Calculated properties

- diamond cubic Si (Fd-3m, no. 227), (110) slab, hydrogen-terminated film, 9.7 Å thick: PBE slab thickness between the outermost non-H nuclei 7.687 Å, minimum interatomic distance excluding H atoms 2.353 Å
- 2H-Ge, (11-20) slab, hydrogen-terminated film, 10.0 Å thick: PBEsol slab thickness between the outermost non-H nuclei 7.927 Å, minimum interatomic distance excluding H atoms 2.436 Å
- 2H-Si0.5Ge0.5, (11-20) slab, hydrogen-terminated film, 9.9 Å thick: PBE slab thickness between the outermost non-H nuclei 7.839 Å, minimum interatomic distance excluding H atoms 2.408 Å
- ordered Sn0.5Ge0.5 (P-6m2, no. 187), (0001) slab, hydrogen-terminated film, 7.0 Å thick: LDA slab thickness between the outermost non-H nuclei 4.137 Å, minimum interatomic distance excluding H atoms 2.446 Å